Calculated properties

Formula & Symmetry & Case & Functional & Remark & Result \\
\hline
W4S6TeSe & Cm & - & vdW-DF-C09 & - & formation energy -0.96 eV per atom \\
lutetium scandium selenide (LuScSe$_2$) & R3m & - & PBEsol & - & volume 20.6 Å³ per atom \\
TiNiCuIn & F-43m & - & PBEsol & without LO-TO splitting & highest zone-center phonon 225 cm⁻¹ \\
B2 CoGa & - & 6 GPa & LDA & without LO-TO splitting & highest zone-center phonon 264 cm⁻¹ \\
AcCuOTe & P4/nmm & - & SevenNet-0 (machine-learned potential) & - & formation energy -1.88 eV per atom \\
strontium aluminum tin oxide (SrAl$_2$SnO$_6$) & R3 & - & RPA@r2SCAN & - & formation energy -2.85 eV per atom \\
Al2GaInN4 & #12 & at 4 gigapascals & r²SCAN & - & calculated smallest direct gap 2.947 eV \\
Bi$_2$OTe$_2$ & Cmc2$_1$ & - & PBEsol+D3(BJ) & doubtful & hole mass (harmonic mean over directions) 0.505 m_e \\
L21 TaFe$_2$Al & - & - & HSE06 & - & calculated smallest direct gap 1.817 eV \\
K$_4$SiGeP$_4$ & I222 & - & LDA & without LO-TO splitting & highest zone-center phonon 454 cm⁻¹ \\
HfNb3V2N6 & P3m1 & - & PET-OMAD-S (machine-learned potential) & - & lowest optical phonon at the zone centre (negative if imaginary) 77.33 cm⁻¹ \\
Pb$_2$Sn$_2$Se$_2$STe & Pmmm & - & r2SCANh & doubtful: the cell and its end members may not have kept one structure & energy of mixing from Pb2Sn2Se3Te and Pb2Sn2S3Te in the Pmmm structure 0.661 meV/atom \\
AuGeSb & P213 & - & BEEF-vdW & - & calculated band gap 0.00 eV \\
TiMo$_2$CN$_2$ & P3m1 & - & PET-OMat-S (machine-learned potential) & - & volume 10.2 Å³ per atom \\
intermetallic LuPdCuSn & F-43m & - & HSE06 & - & lowest optical phonon at the zone centre (negative if imaginary) 95.56 cm⁻¹ \\
intermetallic CaAg$_3$Ga & I4mm & - & MS1 & - & density of states within about 0.2 eV of the Fermi level 0.391 states/eV per atom \\
V3Al & Pm-3n & +0.75% uniaxial strain along [110] & MACE-MPA-0 (machine-learned potential) & - & lowest optical phonon at the zone centre (negative if imaginary) 76.39 cm⁻¹ \\
GaB$_3$Sb$_2$As$_2$ & Cm & uniaxially strained by +1% along [010] & r²SCAN & - & lattice constant a 12.21 Å; lattice constant b 3.719 Å; lattice constant c 6.497 Å; density 5.661 g/cm³; mean distance to the nearest neighbour 2.196 Å; shortest distance from B to its first shell of neighbours 2.104 Å \\
lead tin bromide (Pb$_2$SnBr$_6$) & R-3m & 1 GPa & LDA & without LO-TO splitting & highest zone-center phonon 167 cm⁻¹ \\
L21 TiRu$_2$Si & - & - & r²SCAN & without LO-TO splitting & highest zone-center phonon 302 cm⁻¹ \\
tellurium disulfide & C2 & 1 GPa & PBEsol on HSE06 bands+SOC & - & hole mobility at 300 K (mean over directions) 81.20 cm²/(V s) \\
La$_4$O$_4$TeS & Cmmm & (100) in-plane biaxial strain of -0.8% & PET-MAD-S 1.6 (machine-learned potential) & - & volume 20.8 Å³ per atom \\
intermetallic Zr$_2$RuZn & P4/mmm & - & LDA & doubtful & mean Fermi velocity 3.491 10⁵ m/s \\
gallium tantalum niobium oxide (Ga$_2$TaNbO$_8$) & Cmmm & - & SevenNet-l3i5 (machine-learned potential) & - & volume 11.4 Å³ per atom \\